Calculated properties

[DFT (PBEsol)] tetragonal Ti4CuRh (P4/mmm): density of states within about 0.2 eV of the Fermi energy = 0.581 states/eV per atom
[DFT (r2SCAN)] CoTe (I4/m): density of states within about 0.2 eV of the Fermi energy = 0.723 states/eV per atom
[DFT (PBEsol)] tetragonal BaCu2Sn2 (P4/nmm) (remark: doubtful): density of states within about 0.2 eV of the Fermi energy = 0.557 states/eV per atom
[DFT (PBEsol)] orthorhombic PdNi2AuIn2 (Cmmm): density of states within about 0.2 eV of the Fermi energy = 0.637 states/eV per atom
[DFT (PBEsol)] tetragonal Y4Ir3Au (P4/mmm), +1% [100] uniaxial strain (remark: doubtful): density of states within about 0.2 eV of the Fermi energy = 0.460 states/eV per atom
[DFT (PBEsol)] tetragonal Ir5Ni4 (I4/mmm): density of states within about 0.2 eV of the Fermi energy = 1.635 states/eV per atom, DOS spin polarization near EF = -0.21 %, maximum atom-resolved spin moment = 0.182 μ_B
[r2SCAN+SOC] tetragonal Mg4LaGe3 (P4/mmm): density of states within about 0.2 eV of the Fermi energy = 0.327 states/eV per atom
[DFT (r2SCAN)] hexagonal RbZrBr3 (P63/mmc), using the RbTiBr3 cell parameters (remark: doubtful: it relaxed to a cell whose proportions differ from the given one's by over 8%): density of states within about 0.2 eV of the Fermi energy = 0.755 states/eV per atom
[hybrid DFT (HSE06)] hexagonal Ca3Hg3As2Sb (P-62m) (remark: doubtful): density of states within about 0.2 eV of the Fermi energy = 0.233 states/eV per atom
[DFT (r2SCAN)] orthorhombic RuPtCuAl3 (Pmm2): density of states within about 0.2 eV of the Fermi energy = 0.836 states/eV per atom, maximum atom-resolved spin moment = 0.017 μ_B
[DFT (LDA)] orthorhombic MgCd2SnSe4 (Imm2): density of states within about 0.2 eV of the Fermi energy = 0.167 states/eV per atom
[DFT (LDA)] tetragonal Fe2AuPdNi4 (P4/mmm): density of states within about 0.2 eV of the Fermi energy = 1.064 states/eV per atom, DOS spin polarization near EF = -72.30 %, GH = 97.73 GPa, Young's modulus (Voigt–Reuss–Hill average) = 257.1 GPa, elastic constant C11 = 318.7 GPa, elastic constant C12 = 181.3 GPa